First-principles data

Crystal, Space group, Case, Method, Remark, Result
Co3GaGe2, P6/mmm, "neutral Ge vacancy, 36-atom cell", r2SCAN+rVV10, -, electronic density of states near the Fermi level (within about 0.4 eV) 0.618 states/eV per atom; spin polarisation near the Fermi level -31.47 %; largest atomic spin magnetic moment 1.474 μ_B
Cd2Hg2Se3Te, "P3m1, no. 156", "neutral missing mercury atom (V_Hg) (next to 4 Se), 32-atom simulation cell, with respect to the elemental phases", DFT (r2SCAN), -, defect formation energy 2.2 eV
RaPo, Fm-3m, -, DFT-PBEsol, -, calculated lowest direct bandgap 1.485 eV
Y8Si3Te3Se, R-3m, "neutral Se-on-Si antisite, 30-atom cell", DFT (r2SCAN), -, mean outward displacement of first-shell atoms from the defect site 0.065 Å; largest displacement of a host atom 0.074 Å
NbRh2Al3, "P4/mmm, no. 123", "(110) slab, film 4.2 angstroms in thickness", PET-OMat-S (machine-learned potential), -, γ_surf 1.7 J/m2
In2AlPSb2, "P3m1, no. 156", "neutral missing antimony atom (V_Sb) (site 2 of 4), 48 atoms per supercell", DFT-PBEsol, -, calculated gap between the highest occupied and lowest unoccupied levels 0.000 eV
Sc3Ir2Ga4, -, "film with its surfaces parallel to the (001) planes, roughly 14 angstroms thick, using the ordered phase's crystallographic axes", rev-vdW-DF2, -, calculated E_gap 0.0 eV
2H-zinc selenide, -, "iron dopant on a zinc site (Fe_Zn), 5.56% Fe doping", PBEsol+DMFT, -, maximum long-time d-shell magnetic moment in the paramagnetic phase 3.838 μ_B; max. d-shell μ_inst 3.865 μ_B
Y2Sc5InN8, "R3m, no. 160", "neutral missing yttrium atom (V_Y) (site 2 of 2), 48-atom simulation cell, with respect to the elemental phases", DFT-PBEsol, doubtful, defect formation energy 8.6 eV
HfTiSe2Te2, "Cm, no. 8", -, DFT (LDA), -, electronic density of states near the Fermi level (within about 0.2 eV) 0.295 states/eV per atom
TiCuAl, P-6m2, -, EAM (force field), doubtful: it relaxed to a cell whose proportions differ from the given one's by over 8%, Hill-averaged shear modulus G_H 22.63 GPa; VRH Young's modulus 59.95 GPa; elastic tensor component C11 84.01 GPa; elastic tensor component C12 42.69 GPa; elastic tensor component C13 25.80 GPa; elastic tensor component C33 169.8 GPa
A15 Cr3Pt, -, "tin dopant on a platinum site (Sn_Pt), 25% Sn doping", DFT (r2SCAN), -, "cell parameter a 4.672 Å; ⟨d_NN⟩ (dopant site, 12-fold coordination) 2.677 Å; atomic volume change ΔΩ/Ω_0 2.281 %"